Simulation summary

Calculations on the Σ37 (750)[001] symmetric tilt grain boundary in fcc Al with r2SCAN meta-GGA yield a shortest Al-Al distance of 2.52 Å.